Computed values

r2SCAN meta-GGA gives cubic Ta2Zr (space group No. 227) an electrons per atom (filled shells, Zr 4d) of 2.9, a band centre from the Fermi level (filled shells, Zr 4d) of -1.07 eV, an electrons per atom (filled shells, Ta 5d) of 4.1 and a band centre from the Fermi level (filled shells, Ta 5d) of -1.40 eV.
r2SCAN meta-GGA predicts that monoclinic Au2Ca8Sn (space group No. 12) has an electrons per atom (filled shells, Au 5d) of 9.8, a band centre from the Fermi level (filled shells, Au 5d) of -4.90 eV, an electrons per atom (filled shells, Sn 5s) of 1.8, a band centre from the Fermi level (filled shells, Sn 5s) of -7.09 eV, an electrons per atom (filled shells, Sn 5p) of 4.4 and a band centre from the Fermi level (filled shells, Sn 5p) of -1.75 eV.
r2SCAN+rVV10 gives triclinic C17H15N3O4S (space group No. 2) an electrons per atom (filled shells, C 2p) of 2.8, a band centre from the valence band top (filled shells, C 2p) of -4.82 eV, an electrons per atom (filled shells, H 1s) of 0.7, a band centre from the valence band top (filled shells, H 1s) of -5.46 eV, an electrons per atom (filled shells, O 2p) of 4.6 and a band centre from the valence band top (filled shells, O 2p) of -3.94 eV.
r2SCAN+rVV10 gives triclinic Nd(NH2SO3)3·2H2O (space group No. 2) an electrons per atom (filled shells, S 3p) of 1.3, a band centre from the valence band top (filled shells, S 3p) of -6.25 eV, an electrons per atom (filled shells, O 2p) of 4.9 and a band centre from the valence band top (filled shells, O 2p) of -2.76 eV.
r2SCAN meta-GGA gives cubic B6Fe22Mg (space group No. 225) an electrons per atom (filled shells, Fe 3d) of 6.7, a band centre from the Fermi level (filled shells, Fe 3d) of -2.86 eV, an electrons per atom (filled shells, B 2p) of 3.0 and a band centre from the Fermi level (filled shells, B 2p) of -4.40 eV.
r2SCAN+rVV10 gives tetragonal Cd2Cl7InRb2 (space group No. 139) an electrons per atom (filled shells, In 5p) of 0.6, an electrons per atom (filled shells, Cl 3p) of 5.7 and a band centre from the valence band top (filled shells, Cl 3p) of -1.53 eV.
r2SCAN meta-GGA predicts that tetragonal Cs2EuO12V4 (space group No. 123) has an electrons per atom (filled shells, V 3d) of 3.0, a band centre from the Fermi level (filled shells, V 3d) of -6.06 eV, an electrons per atom (filled shells, O 2p) of 4.8 and a band centre from the Fermi level (filled shells, O 2p) of -5.11 eV.
r2SCAN+rVV10 gives C8H10Cu2I3NO2 (space group P-1) an electrons per atom (filled shells, N 2p) of 2.4, a band centre from the valence band top (filled shells, N 2p) of -7.85 eV, an electrons per atom (filled shells, H 1s) of 0.6, a band centre from the valence band top (filled shells, H 1s) of -7.35 eV, an electrons per atom (filled shells, Cu 3d) of 9.8 and a band centre from the valence band top (filled shells, Cu 3d) of -1.66 eV.
r2SCAN meta-GGA gives monoclinic Mg8ScY2 (space group No. 12) an electrons per atom (filled shells, Y 4d) of 2.8, a band centre from the Fermi level (filled shells, Y 4d) of -1.27 eV, an electrons per atom (filled shells, Sc 3d) of 2.2 and a band centre from the Fermi level (filled shells, Sc 3d) of -1.04 eV.
r2SCAN meta-GGA predicts that YIrAl2 (space group Cmcm) has an electrons per atom (filled shells, Y 4d) of 2.0, a band centre from the Fermi level (filled shells, Y 4d) of -2.53 eV, an electrons per atom (filled shells, Ir 5d) of 8.2, a band centre from the Fermi level (filled shells, Ir 5d) of -3.00 eV, an electrons per atom (filled shells, Al 3p) of 2.2 and a band centre from the Fermi level (filled shells, Al 3p) of -3.09 eV.
r2SCAN meta-GGA gives tetragonal CMn2Si2Y (space group No. 123) an electrons per atom (filled shells, Y 4d) of 2.3, a band centre from the Fermi level (filled shells, Y 4d) of -3.30 eV, an electrons per atom (filled shells, Mn 3d) of 5.8, a band centre from the Fermi level (filled shells, Mn 3d) of -2.73 eV, an electrons per atom (filled shells, Si 3p) of 2.9 and a band centre from the Fermi level (filled shells, Si 3p) of -3.86 eV.
r2SCAN meta-GGA gives cubic MgRhSm4 (space group No. 216) an electrons per atom (filled shells, Sm 5d) of 2.2, a band centre from the Fermi level (filled shells, Sm 5d) of -1.36 eV, an electrons per atom (filled shells, Rh 4d) of 8.4 and a band centre from the Fermi level (filled shells, Rh 4d) of -2.63 eV.
r2SCAN meta-GGA predicts that orthorhombic Ga5Pt2Sr (space group No. 71) has an electrons per atom (filled shells, Pt 5d) of 9.0, a band centre from the Fermi level (filled shells, Pt 5d) of -4.03 eV, an electrons per atom (filled shells, Ga 4s) of 1.1, a band centre from the Fermi level (filled shells, Ga 4s) of -6.57 eV, an electrons per atom (filled shells, Ga 4p) of 2.2 and a band centre from the Fermi level (filled shells, Ga 4p) of -3.74 eV.
r2SCAN meta-GGA gives monoclinic BiIn6Sn2 (space group No. 15) an electrons per atom (filled shells, In 5s) of 1.3, a band centre from the Fermi level (filled shells, In 5s) of -4.81 eV, an electrons per atom (filled shells, In 5p) of 1.7, a band centre from the Fermi level (filled shells, In 5p) of -3.44 eV, an electrons per atom (filled shells, Sn 5s) of 1.5 and a band centre from the Fermi level (filled shells, Sn 5s) of -6.69 eV.
r2SCAN meta-GGA predicts that Sr2Rh9B6 (space group P6/mmm) has an electrons per atom (filled shells, Rh 4d) of 8.3, a band centre from the Fermi level (filled shells, Rh 4d) of -2.74 eV, an electrons per atom (filled shells, B 2p) of 2.4 and a band centre from the Fermi level (filled shells, B 2p) of -4.05 eV.
r2SCAN+rVV10 gives orthorhombic ZnC4N4H2S6 (space group No. 60) an electrons per atom (filled shells, H 1s) of 0.5, a band centre from the valence band top (filled shells, H 1s) of -8.81 eV, an electrons per atom (filled shells, S 3p) of 4.2 and a band centre from the valence band top (filled shells, S 3p) of -2.89 eV.